Calculated properties

DFT (r2SCAN) predicts that HoRh3Si2 [P6/mmm] has a Ho 5d partial density of states at the Fermi level per eV per Ho atom of 0.26, a Rh 4d partial density of states at the Fermi level per eV per Rh atom of 0.20 and a Si 3p partial density of states at the Fermi level per eV per Si atom of 0.20.

r2SCAN+rVV10 predicts that RaCaAs2 [P-6m2] has a Ra 6d partial density of states at the Fermi level per eV per Ra atom of 0.010, a Ca 3d partial density of states at the Fermi level per eV per Ca atom of 0.005, an As 4s partial density of states at the Fermi level per eV per As atom of 0.001 and an As 4p partial density of states at the Fermi level per eV per As atom of 0.022.

DFT (r2SCAN) gives Eu3Cu2Zn2P4 [P-3m1] a Eu 5d partial density of states at the Fermi level per eV per Eu atom of 0.20, a Eu 4f partial density of states at the Fermi level per eV per Eu atom of 0.62, a Cu 3d partial density of states at the Fermi level per eV per Cu atom of 0.032, a Zn 3d partial density of states at the Fermi level per eV per Zn atom of 0.003 and a P 3p partial density of states at the Fermi level per eV per P atom of 0.059.

DFT (r2SCAN) predicts that PdHg4 [Im-3m] has a Pd 4d partial density of states at the Fermi level per eV per Pd atom of 0.14 and a Hg 5d partial density of states at the Fermi level per eV per Hg atom of 0.005.

DFT (r2SCAN) predicts that BaIn2Ga2 [I4/mmm] has a Ba 5d partial density of states at the Fermi level per eV per Ba atom of 0.26, an In 5s partial density of states at the Fermi level per eV per In atom of 0.020, an In 5p partial density of states at the Fermi level per eV per In atom of 0.27, a Ga 4s partial density of states at the Fermi level per eV per Ga atom of 0.091 and a Ga 4p partial density of states at the Fermi level per eV per Ga atom of 0.32.

DFT (r2SCAN) predicts that Ta2Se3 [P21/m] has a Ta 5d partial density of states at the Fermi level per eV per Ta atom of 0.73 and a Se 4p partial density of states at the Fermi level per eV per Se atom of 0.12.

DFT (r2SCAN) gives YFe4Ni8 [I4/mmm] an Y 4d partial density of states at the Fermi level per eV per Y atom of 0.36, a Fe 3d partial density of states at the Fermi level per eV per Fe atom of 0.71 and a Ni 3d partial density of states at the Fermi level per eV per Ni atom of 0.97.

DFT (r2SCAN) gives CaHfCu4Al2 [P-6m2] a Ca 3d partial density of states at the Fermi level per eV per Ca atom of 0.49, a Hf 5d partial density of states at the Fermi level per eV per Hf atom of 0.92, a Cu 3d partial density of states at the Fermi level per eV per Cu atom of 0.086 and an Al 3p partial density of states at the Fermi level per eV per Al atom of 0.39.

DFT (r2SCAN) gives MnAgZn [P4/nmm] a Mn 3d partial density of states at the Fermi level per eV per Mn atom of 0.53, an Ag 4d partial density of states at the Fermi level per eV per Ag atom of 0.038 and a Zn 3d partial density of states at the Fermi level per eV per Zn atom of 0.009.

DFT (r2SCAN) gives Ti6Zn5Sn [Cmmm] a Ti 3d partial density of states at the Fermi level per eV per Ti atom of 0.61, a Zn 3d partial density of states at the Fermi level per eV per Zn atom of 0.011, a Sn 5s partial density of states at the Fermi level per eV per Sn atom of 0.006 and a Sn 5p partial density of states at the Fermi level per eV per Sn atom of 0.098.

DFT (r2SCAN) gives Zr2NiGa8 [P4/mmm] a Zr 4d partial density of states at the Fermi level per eV per Zr atom of 0.46, a Ni 3d partial density of states at the Fermi level per eV per Ni atom of 0.33, a Ga 4s partial density of states at the Fermi level per eV per Ga atom of 0.067 and a Ga 4p partial density of states at the Fermi level per eV per Ga atom of 0.17.

DFT (r2SCAN) predicts that MoCrB [Pnma] has a Mo 4d partial density of states at the Fermi level per eV per Mo atom of 0.67, a Cr 3d partial density of states at the Fermi level per eV per Cr atom of 1.07 and a B 2p partial density of states at the Fermi level per eV per B atom of 0.087.